According to PBEsol, CdMnSSe in R3m (+2% biaxial strain in the (0001) plane, other dimensions held) has a mean distance to the closest neighbouring atom of 2.666 angstrom, a minimum first-shell distance around S of 2.603 angstrom and a longest S bond length in the first coordination shell of 2.755 angstrom.
According to r²SCAN, InGaSeTe in Fmmm, orthorhombic ((001) biaxial strain, ε∥ = +2.25%, ε⊥ = 0) has a mean distance to the closest neighbouring atom of 2.731 angstrom, a minimum first-shell distance around Ga of 2.445 angstrom and a longest Ga bond length in the first coordination shell of 2.666 angstrom.
According to PBE, a two-dimensional crystal of WMo2S6 (under an in-plane biaxial strain of +3.6%) has a mean distance to the closest neighbouring atom of 2.439 angstrom, a thickness between the outermost atoms of 3.057 angstrom, a minimum first-shell distance around S of 2.438 angstrom and a longest S bond length in the first coordination shell of 2.445 angstrom.
At the PBEsol level, a sheet of Sn2GeSe6 (+3% biaxial strain in its plane) shows a mean distance to the closest neighbouring atom of 2.632 angstrom, a thickness between the outermost atoms of 3.046 angstrom, a minimum first-shell distance around Sn of 2.737 angstrom and a longest Sn bond length in the first coordination shell of 2.737 angstrom.
According to r²SCAN, CdIn2SnO6 in P-6m2, hexagonal (in the CdIn2GeO6 lattice) has a mean distance to the closest neighbouring atom of 2.045 angstrom and an average nearest-neighbor distance at the 5-coordinate Sn site of 1.999 angstrom.
According to PBEsol, NiCu4 in R-3m, rhombohedral (shear strain of +3.6% between the [1-100] and [0001] directions) has a mean distance to the closest neighbouring atom of 2.475 angstrom, a minimum first-shell distance around Ni of 2.461 angstrom and a longest Ni bond length in the first coordination shell of 2.513 angstrom.
According to r²SCAN, Rb2AgYCl6 in Fm-3m, cubic (in the Rb2AgSbCl6 lattice) has a mean distance to the closest neighbouring atom of 2.849 angstrom and an average nearest-neighbor distance at the 6-coordinate Y site of 2.614 angstrom.
At the r²SCAN level, magnesium chromite (MgCr2O4) in I4_1/amd, tetragonal ((001) biaxial strain, ε∥ = +3%, ε⊥ = 0) shows a mean distance to the closest neighbouring atom of 2.019 angstrom, a minimum first-shell distance around Mg of 2.018 angstrom and a longest Mg bond length in the first coordination shell of 2.018 angstrom.
At the PBE level, Hg4MgSeTe4 in I-4 (+1.5% uniaxial strain along [110], other dimensions held) shows a mean distance to the closest neighbouring atom of 2.790 angstrom, a minimum first-shell distance around Mg of 2.826 angstrom and a longest Mg bond length in the first coordination shell of 2.833 angstrom.
According to PBEsol, a two-dimensional crystal of Zn2In2O5 has a mean distance to the closest neighbouring atom of 2.122 angstrom, a thickness between the outermost atoms of 9.369 angstrom, a lattice constant a of 3.210 angstrom and an average nearest-neighbor distance at the 6-coordinate Zn site of 2.187 angstrom.
According to r²SCAN, TiMoSi2 in Pmm2 (+1.5% biaxial strain in the (001) plane, other dimensions held) has a mean distance to the closest neighbouring atom of 2.638 angstrom, a minimum first-shell distance around Mo of 2.625 angstrom and a longest Mo bond length in the first coordination shell of 3.163 angstrom.
At the PBEsol level, SnSi4 in Cm (+2.4% biaxial strain in the (001) plane, other dimensions held) shows a mean distance to the closest neighbouring atom of 2.421 angstrom, a minimum first-shell distance around Sn of 2.549 angstrom and a longest Sn bond length in the first coordination shell of 2.616 angstrom.
At the PBE level, a sheet of WMoS4 (+1.5% uniaxial strain in its plane, at right angles to a shortest lattice vector, other dimensions held) shows a mean distance to the closest neighbouring atom of 2.420 angstrom, a thickness between the outermost atoms of 3.117 angstrom, a minimum first-shell distance around S of 2.419 angstrom and a longest S bond length in the first coordination shell of 2.437 angstrom.
At the PBEsol level, SnGeO4 in Cmmm, orthorhombic (ε = +2.4% along [010], all other strain components zero) shows a mean distance to the closest neighbouring atom of 1.939 angstrom, a minimum first-shell distance around Ge of 1.897 angstrom and a longest Ge bond length in the first coordination shell of 1.958 angstrom.
At the PBE level, a two-dimensional crystal of GeBiSbTe4 (under an in-plane biaxial strain of -2%) shows a mean distance to the closest neighbouring atom of 2.989 angstrom, a thickness between the outermost atoms of 11.46 angstrom, a minimum first-shell distance around Bi of 3.043 angstrom and a longest Bi bond length in the first coordination shell of 3.261 angstrom.
According to PBEsol, Ga4AlAs5 in I-4, tetragonal ((001) biaxial strain, ε∥ = -2.4%, ε⊥ = 0) has a mean distance to the closest neighbouring atom of 2.422 angstrom, a minimum first-shell distance around Ga of 2.425 angstrom and a longest Ga bond length in the first coordination shell of 2.426 angstrom.
At the PBEsol level, Ba2F2ClI in P4mm, tetragonal (ε = +1% along [110], all other strain components zero) shows a mean distance to the closest neighbouring atom of 2.870 angstrom, a minimum first-shell distance around I of 3.536 angstrom and a longest I bond length in the first coordination shell of 4.531 angstrom.
At the PBEsol level, Sc2TeSe in R-3m, rhombohedral (in the Bi2TeSe lattice) shows a mean distance to the closest neighbouring atom of 3.049 angstrom and an average nearest-neighbor distance at the 6-coordinate Sc site of 3.124 angstrom.
At the PBE level, Cs4SnO4 in P-1, triclinic (in the Rb4SnO4 lattice) shows a mean distance to the closest neighbouring atom of 2.371 angstrom and an avg. 1NN shell distance (Cs site) of 2.991 angstrom.
According to PBE, distrontium nitride (Sr2N) in R-3m, rhombohedral (in the Ca2N lattice) has a mean distance to the closest neighbouring atom of 2.500 angstrom and an average nearest-neighbor distance at the 3-coordinate Sr site of 2.500 angstrom.
According to r²SCAN, Cs2Sn2Cl3Br3 in Pmm2 (+2.4% biaxial strain in the (001) plane, other dimensions held) has a mean distance to the closest neighbouring atom of 2.950 angstrom, a minimum first-shell distance around Br of 2.754 angstrom and a longest Br bond length in the first coordination shell of 3.212 angstrom.
At the PBE level, a two-dimensional crystal of PtPdSe2S2 (under an in-plane biaxial strain of +0.8%) shows a mean distance to the closest neighbouring atom of 2.310 angstrom, a minimum first-shell distance around S of 2.294 angstrom and a longest S bond length in the first coordination shell of 2.363 angstrom.
According to PBEsol, gadolinium scandium oxide (GdScO3) in P3m1, trigonal (in the GdLuO3 lattice) has a mean distance to the closest neighbouring atom of 2.172 angstrom and an average nearest-neighbor distance at the 4-coordinate Sc site of 2.090 angstrom.
At the PBEsol level, a sheet of ZnSnBr6 shows a mean distance to the closest neighbouring atom of 2.604 angstrom, a thickness between the outermost atoms of 3.023 angstrom, a lattice constant a of 6.576 angstrom and an average nearest-neighbor distance at the 6-coordinate Sn site of 2.625 angstrom.
At the PBEsol level, Ba4HfSnPb2O12 in Cmmm, orthorhombic (in the Ba4HfSnTi2O12 lattice) shows a mean distance to the closest neighbouring atom of 2.184 angstrom and an average nearest-neighbor distance at the 6-coordinate Pb site of 2.055 angstrom.
At the PBEsol level, TaVRe in Imma, orthorhombic (in the HfVRe lattice) shows a mean distance to the closest neighbouring atom of 2.720 angstrom and an average nearest-neighbor distance at the 16-coordinate Ta site of 3.060 angstrom.
At the PBEsol level, Na6ZnGa2 in C2/m, monoclinic (in the Na6ZnSn2 lattice) shows a mean distance to the closest neighbouring atom of 2.932 angstrom and an avg. 1NN shell distance (Ga site) of 2.467 angstrom.
According to PBEsol, Fe3Co4Ni5 in Pmm2, orthorhombic (shear strain of +3.6% between the [001] and [010] directions) has a mean distance to the closest neighbouring atom of 2.413 angstrom, a minimum first-shell distance around Fe of 2.403 angstrom and a longest Fe bond length in the first coordination shell of 2.522 angstrom.
According to PBEsol, lead(II) zirconate (PbZrO3) in P4mm, tetragonal ((001) biaxial strain, ε∥ = +2%, ε⊥ = 0) has a mean distance to the closest neighbouring atom of 2.152 angstrom, a minimum first-shell distance around Zr of 1.980 angstrom and a longest Zr bond length in the first coordination shell of 2.274 angstrom.
At the PBEsol level, a sheet of Ge2SbAlS5 (-0.8% biaxial strain in its plane) shows a mean distance to the closest neighbouring atom of 2.566 angstrom, a thickness between the outermost atoms of 12.35 angstrom, a minimum first-shell distance around S of 2.365 angstrom and a longest S bond length in the first coordination shell of 2.847 angstrom.
According to PBEsol, zirconium titanate (ZrTiO4) in I-4m2, tetragonal ((001) biaxial strain, ε∥ = +2%, ε⊥ = 0) has a mean distance to the closest neighbouring atom of 2.002 angstrom, a minimum first-shell distance around Ti of 1.972 angstrom and a longest Ti bond length in the first coordination shell of 2.017 angstrom.
At the PBE level, Pd4GeSi in P-6m2, hexagonal (in the Ni4GeSi lattice) shows a mean distance to the closest neighbouring atom of 2.362 angstrom and an avg. 1NN shell distance (Pd site) of 2.563 angstrom.